First-principles data

Al3 Hf2 Mn4 (P-3m1), spin polarization neglected by PBEsol -> density of states within about 0.4 eV of the Fermi level 1.264 states/eV per atom, energy relative to the ferromagnetic start 88.40 meV per Mn atom
Pt4 S3 Se7 Ti1 (P3m1) by r2SCAN -> density of states within about 0.4 eV of the Fermi level 0.173 states/eV per atom